Formula  Symmetry  Case  Functional  Lowest antisite pair formation energy [eV]
BeHgSe$_2$  I$\bar{4}$2d  -  hybrid DFT (HSE06)  0.76
Co$_5$Ta$_3$  R$\bar{3}$m  elements: metals  DFT (r2SCAN)  -0.07
Cd3BeTe4  P-43m  -  r2SCAN+rVV10  -0.01
IrFe$_4$  I4/m  -  DFT (r2SCAN)  0.26